Calculated properties

HfOsGe (space group P-62m) (r2SCAN structure) was studied in r2SCAN + spin-orbit coupling, where its areal ballistic conductance for transport normal to the (0001) plane equals 0.753 ×10¹⁵ S/m², its areal ballistic conductance for transport normal to the (10-10) plane equals 0.221 ×10¹⁵ S/m², its areal ballistic conductance for transport normal to the (11-20) plane equals 0.220 ×10¹⁵ S/m² and its areal ballistic conductance for transport normal to the (10-11) plane equals 0.655 ×10¹⁵ S/m².

Within r2SCAN + spin-orbit coupling, BRe₃ (space group Cmcm, No. 63) (remark: not checked against measurements; the lattice has imaginary phonons at 295 K in one or more functionals) is found to have an areal ballistic conductance for transport normal to the (111) plane of 0.846 ×10¹⁵ S/m² and an average Sharvin conductance per unit area over all plane orientations of 0.727 ×10¹⁵ S/m².

Li₅NaSn₄ (space group R3m, No. 160) (r2SCAN-relaxed structure) was studied in LAK, where its areal ballistic conductance for transport normal to the (0001) plane equals 0.184 ×10¹⁵ S/m², its areal ballistic conductance for transport normal to the (10-10) plane equals 0.212 ×10¹⁵ S/m², its areal ballistic conductance for transport normal to the (11-20) plane equals 0.214 ×10¹⁵ S/m² and its areal ballistic conductance for transport normal to the (10-11) plane equals 0.209 ×10¹⁵ S/m².

Within GGA-PBEsol, La₃Pd₄Zn₄ (space group Immm, No. 71) (r2SCAN-relaxed structure, a < b < c) is found to have an areal ballistic conductance for transport normal to the (001) plane of 0.327 ×10¹⁵ S/m², an areal ballistic conductance for transport normal to the (100) plane of 0.499 ×10¹⁵ S/m², an areal ballistic conductance for transport normal to the (010) plane of 0.397 ×10¹⁵ S/m², an areal ballistic conductance for transport normal to the (110) plane of 0.493 ×10¹⁵ S/m², an areal ballistic conductance for transport normal to the (101) plane of 0.492 ×10¹⁵ S/m² and an areal ballistic conductance for transport normal to the (011) plane of 0.385 ×10¹⁵ S/m².

ZrP2 (space group Pnma) (r2SCAN structure, axes b < a < c) was studied in HSE06, where its areal ballistic conductance for transport normal to the (001) plane equals 0.0797 ×10¹⁵ S/m², its areal ballistic conductance for transport normal to the (100) plane equals 0.166 ×10¹⁵ S/m², its areal ballistic conductance for transport normal to the (010) plane equals 0.130 ×10¹⁵ S/m², its areal ballistic conductance for transport normal to the (110) plane equals 0.144 ×10¹⁵ S/m², its areal ballistic conductance for transport normal to the (101) plane equals 0.145 ×10¹⁵ S/m² and its areal ballistic conductance for transport normal to the (011) plane equals 0.128 ×10¹⁵ S/m².

LaMgRh (space group Pnma, No. 62) (relaxed using the r2SCAN functional, b the shortest axis and c the longest) was studied in r2SCAN + spin-orbit coupling, where its areal ballistic conductance for transport normal to the (111) plane equals 0.312 ×10¹⁵ S/m².

Within HSE06, LiLuSn (space group P6₃mc, No. 186) (r2SCAN-relaxed structure) (remark: this method found a gap on its coarse mesh, which may be false) is found to have an areal ballistic conductance for transport normal to the (0001) plane of 0.112 ×10¹⁵ S/m², an areal ballistic conductance for transport normal to the (10-10) plane of 0.134 ×10¹⁵ S/m², an areal ballistic conductance for transport normal to the (11-20) plane of 0.135 ×10¹⁵ S/m² and an areal ballistic conductance for transport normal to the (10-11) plane of 0.127 ×10¹⁵ S/m².

4H hexagonal silver was studied in r2SCAN + spin-orbit coupling (remark: not checked against measurements), where its areal ballistic conductance for transport normal to the (0001) plane equals 0.848 ×10¹⁵ S/m², its areal ballistic conductance for transport normal to the (10-10) plane equals 0.854 ×10¹⁵ S/m², its areal ballistic conductance for transport normal to the (11-20) plane equals 0.910 ×10¹⁵ S/m², its areal ballistic conductance for transport normal to the (10-11) plane equals 0.858 ×10¹⁵ S/m² and its average Sharvin conductance per unit area over all plane orientations equals 0.870 ×10¹⁵ S/m².

Within r²SCAN, Ge₄Lu₃ (space group Cmcm, No. 63) (r2SCAN-relaxed structure, a < b < c) is found to have an areal ballistic conductance for transport normal to the (001) plane of 0.294 ×10¹⁵ S/m², an areal ballistic conductance for transport normal to the (100) plane of 0.317 ×10¹⁵ S/m², an areal ballistic conductance for transport normal to the (010) plane of 0.248 ×10¹⁵ S/m², an areal ballistic conductance for transport normal to the (110) plane of 0.310 ×10¹⁵ S/m², an areal ballistic conductance for transport normal to the (101) plane of 0.315 ×10¹⁵ S/m² and an areal ballistic conductance for transport normal to the (011) plane of 0.252 ×10¹⁵ S/m².

Within HSE06, BC₃Lu₃ (space group Cmcm, No. 63) (r2SCAN-relaxed structure, a < b < c) is found to have an areal ballistic conductance for transport normal to the (001) plane of 0.0729 ×10¹⁵ S/m², an areal ballistic conductance for transport normal to the (100) plane of 0.0878 ×10¹⁵ S/m², an areal ballistic conductance for transport normal to the (010) plane of 0.0849 ×10¹⁵ S/m², an areal ballistic conductance for transport normal to the (110) plane of 0.0940 ×10¹⁵ S/m², an areal ballistic conductance for transport normal to the (101) plane of 0.0891 ×10¹⁵ S/m² and an areal ballistic conductance for transport normal to the (011) plane of 0.0867 ×10¹⁵ S/m².

Within r²SCAN, B₆Ca₃Rh₈ (space group Fmmm, No. 69) (r2SCAN-relaxed structure, a < b < c) is found to have an areal ballistic conductance for transport normal to the (111) plane of 0.354 ×10¹⁵ S/m².

Within r²SCAN, orthorhombic AlPdY (relaxed using the r2SCAN functional, b the shortest axis and c the longest) is found to have an areal ballistic conductance for transport normal to the (001) plane of 0.304 ×10¹⁵ S/m², an areal ballistic conductance for transport normal to the (100) plane of 0.375 ×10¹⁵ S/m², an areal ballistic conductance for transport normal to the (010) plane of 0.406 ×10¹⁵ S/m², an areal ballistic conductance for transport normal to the (110) plane of 0.417 ×10¹⁵ S/m², an areal ballistic conductance for transport normal to the (101) plane of 0.371 ×10¹⁵ S/m² and an areal ballistic conductance for transport normal to the (011) plane of 0.397 ×10¹⁵ S/m².

B₄Ti₃ (space group Immm, No. 71) (r2SCAN-relaxed structure, a < b < c) was studied in GGA-PBEsol, where its areal ballistic conductance for transport normal to the (111) plane equals 0.618 ×10¹⁵ S/m².

CaNiIn4 (space group Cmcm) (r2SCAN structure, axes a < c < b) was studied in LAK, where its areal ballistic conductance for transport normal to the (111) plane equals 0.519 ×10¹⁵ S/m².

Within HSE06, Pd₃Se₂Tl₂ (space group R-3m, No. 166) (r2SCAN-relaxed structure) is found to have an areal ballistic conductance for transport normal to the (0001) plane of 0.298 ×10¹⁵ S/m², an areal ballistic conductance for transport normal to the (10-10) plane of 0.317 ×10¹⁵ S/m², an areal ballistic conductance for transport normal to the (11-20) plane of 0.320 ×10¹⁵ S/m² and an areal ballistic conductance for transport normal to the (10-11) plane of 0.302 ×10¹⁵ S/m².

B₂Ir₅Mg₂Ti (space group P4/mbm, No. 127) (r2SCAN-relaxed structure) was studied in r2SCAN + spin-orbit coupling, where its areal ballistic conductance for transport normal to the (001) plane equals 0.406 ×10¹⁵ S/m², its areal ballistic conductance for transport normal to the (100) plane equals 0.206 ×10¹⁵ S/m², its areal ballistic conductance for transport normal to the (110) plane equals 0.197 ×10¹⁵ S/m², its areal ballistic conductance for transport normal to the (101) plane equals 0.389 ×10¹⁵ S/m² and its areal ballistic conductance for transport normal to the (111) plane equals 0.376 ×10¹⁵ S/m².

Heusler ScCu2In (space group Fm-3m) was studied in r2SCAN + spin-orbit coupling (remark: not checked against measurements), where its areal ballistic conductance for transport normal to the (001) plane equals 0.530 ×10¹⁵ S/m², its areal ballistic conductance for transport normal to the (110) plane equals 0.541 ×10¹⁵ S/m², its areal ballistic conductance for transport normal to the (111) plane equals 0.578 ×10¹⁵ S/m² and its average Sharvin conductance per unit area over all plane orientations equals 0.552 ×10¹⁵ S/m².

Within LAK, L21 AlNi₂Sc (r2SCAN-relaxed structure) is found to have an areal ballistic conductance for transport normal to the (001) plane of 0.693 ×10¹⁵ S/m², an areal ballistic conductance for transport normal to the (110) plane of 0.829 ×10¹⁵ S/m² and an areal ballistic conductance for transport normal to the (111) plane of 0.916 ×10¹⁵ S/m².

Ni₂Sc₃Si₃ (space group Cmcm, No. 63) (r2SCAN-relaxed structure, a < b < c) was studied in r²SCAN, where its areal ballistic conductance for transport normal to the (001) plane equals 0.200 ×10¹⁵ S/m², its areal ballistic conductance for transport normal to the (100) plane equals 0.300 ×10¹⁵ S/m², its areal ballistic conductance for transport normal to the (010) plane equals 0.294 ×10¹⁵ S/m², its areal ballistic conductance for transport normal to the (110) plane equals 0.302 ×10¹⁵ S/m², its areal ballistic conductance for transport normal to the (101) plane equals 0.293 ×10¹⁵ S/m² and its areal ballistic conductance for transport normal to the (011) plane equals 0.266 ×10¹⁵ S/m².

Within LAK, CaPdIn2 (space group Cmcm) (r2SCAN structure, axes a < c < b) is found to have an areal ballistic conductance for transport normal to the (111) plane of 0.484 ×10¹⁵ S/m².

BiO₂Y₂ (space group I4/mmm, No. 139) (r2SCAN-relaxed structure) was studied in GGA-PBEsol, where its areal ballistic conductance for transport normal to the (001) plane equals 0.0152 ×10¹⁵ S/m², its areal ballistic conductance for transport normal to the (100) plane equals 0.313 ×10¹⁵ S/m², its areal ballistic conductance for transport normal to the (110) plane equals 0.392 ×10¹⁵ S/m², its areal ballistic conductance for transport normal to the (101) plane equals 0.301 ×10¹⁵ S/m² and its areal ballistic conductance for transport normal to the (111) plane equals 0.385 ×10¹⁵ S/m².

Within GGA-PBEsol, TiPdSi (space group Pnma) (r2SCAN structure, axes b < a < c) is found to have an areal ballistic conductance for transport normal to the (001) plane of 0.0754 ×10¹⁵ S/m², an areal ballistic conductance for transport normal to the (100) plane of 0.0736 ×10¹⁵ S/m², an areal ballistic conductance for transport normal to the (010) plane of 0.0808 ×10¹⁵ S/m², an areal ballistic conductance for transport normal to the (110) plane of 0.0814 ×10¹⁵ S/m², an areal ballistic conductance for transport normal to the (101) plane of 0.0721 ×10¹⁵ S/m² and an areal ballistic conductance for transport normal to the (011) plane of 0.0804 ×10¹⁵ S/m².

magnesium plumbide (Mg₂Pb) (space group Pnma, No. 62) (relaxed using the r2SCAN functional, b the shortest axis and c the longest) was studied in r2SCAN + spin-orbit coupling, where its areal ballistic conductance for transport normal to the (111) plane equals 0.249 ×10¹⁵ S/m².

Pd₃Si (space group Pnma, No. 62) (relaxed using the r2SCAN functional, c the shortest axis and b the longest) was studied in HSE06, where its areal ballistic conductance for transport normal to the (111) plane equals 0.245 ×10¹⁵ S/m².

B20 cobalt monosilicide was studied in RPBE (remark: not checked against measurements), where its areal ballistic conductance for transport normal to the (001) plane equals 0.0742 ×10¹⁵ S/m², its areal ballistic conductance for transport normal to the (110) plane equals 0.0745 ×10¹⁵ S/m², its areal ballistic conductance for transport normal to the (111) plane equals 0.0760 ×10¹⁵ S/m² and its average Sharvin conductance per unit area over all plane orientations equals 0.0747 ×10¹⁵ S/m².

CoSi₂Y (space group Cmcm, No. 63) (relaxed using the r2SCAN functional, c the shortest axis and b the longest) was studied in GGA-PBEsol, where its areal ballistic conductance for transport normal to the (001) plane equals 0.762 ×10¹⁵ S/m², its areal ballistic conductance for transport normal to the (100) plane equals 0.629 ×10¹⁵ S/m², its areal ballistic conductance for transport normal to the (010) plane equals 0.326 ×10¹⁵ S/m², its areal ballistic conductance for transport normal to the (110) plane equals 0.618 ×10¹⁵ S/m², its areal ballistic conductance for transport normal to the (101) plane equals 0.705 ×10¹⁵ S/m² and its areal ballistic conductance for transport normal to the (011) plane equals 0.747 ×10¹⁵ S/m².

Within LAK, Heusler AlHfPd₂ (remark: not checked against measurements; the lattice has imaginary phonons at 295 K in one or more functionals) is found to have an areal ballistic conductance for transport normal to the (001) plane of 0.560 ×10¹⁵ S/m², an areal ballistic conductance for transport normal to the (110) plane of 0.635 ×10¹⁵ S/m², an areal ballistic conductance for transport normal to the (111) plane of 0.681 ×10¹⁵ S/m² and an average Sharvin conductance per unit area over all plane orientations of 0.633 ×10¹⁵ S/m².

Within LAK, LaP₂Rh₂ (space group P4/nmm, No. 129) (r2SCAN-relaxed structure) is found to have an areal ballistic conductance for transport normal to the (001) plane of 0.259 ×10¹⁵ S/m², an areal ballistic conductance for transport normal to the (100) plane of 0.452 ×10¹⁵ S/m², an areal ballistic conductance for transport normal to the (110) plane of 0.440 ×10¹⁵ S/m², an areal ballistic conductance for transport normal to the (101) plane of 0.430 ×10¹⁵ S/m² and an areal ballistic conductance for transport normal to the (111) plane of 0.425 ×10¹⁵ S/m².

B₂Ir₃Lu (space group P6/mmm, No. 191) was studied in LAK (remark: not checked against measurements; the lattice has imaginary phonons at 295 K in one or more functionals), where its areal ballistic conductance for transport normal to the (0001) plane equals 0.606 ×10¹⁵ S/m², its areal ballistic conductance for transport normal to the (10-10) plane equals 0.340 ×10¹⁵ S/m², its areal ballistic conductance for transport normal to the (11-20) plane equals 0.342 ×10¹⁵ S/m², its areal ballistic conductance for transport normal to the (10-11) plane equals 0.558 ×10¹⁵ S/m² and its average Sharvin conductance per unit area over all plane orientations equals 0.454 ×10¹⁵ S/m².

half-Heusler MgCuSb (space group F-43m) (r2SCAN structure) was studied in GGA-PBEsol, where its areal ballistic conductance for transport normal to the (001) plane equals 0.184 ×10¹⁵ S/m², its areal ballistic conductance for transport normal to the (110) plane equals 0.190 ×10¹⁵ S/m² and its areal ballistic conductance for transport normal to the (111) plane equals 0.194 ×10¹⁵ S/m².

SrPd4B (space group Pnma) (r2SCAN structure, axes b < a < c) was studied in HSE06, where its areal ballistic conductance for transport normal to the (001) plane equals 0.218 ×10¹⁵ S/m², its areal ballistic conductance for transport normal to the (100) plane equals 0.412 ×10¹⁵ S/m², its areal ballistic conductance for transport normal to the (010) plane equals 0.287 ×10¹⁵ S/m², its areal ballistic conductance for transport normal to the (110) plane equals 0.342 ×10¹⁵ S/m², its areal ballistic conductance for transport normal to the (101) plane equals 0.376 ×10¹⁵ S/m² and its areal ballistic conductance for transport normal to the (011) plane equals 0.279 ×10¹⁵ S/m².

NiSc (space group Pm-3m, No. 221) was studied in r2SCAN + spin-orbit coupling (remark: not checked against measurements), where its areal ballistic conductance for transport normal to the (001) plane equals 0.924 ×10¹⁵ S/m², its areal ballistic conductance for transport normal to the (110) plane equals 1.05 ×10¹⁵ S/m², its areal ballistic conductance for transport normal to the (111) plane equals 1.11 ×10¹⁵ S/m² and its average Sharvin conductance per unit area over all plane orientations equals 1.04 ×10¹⁵ S/m².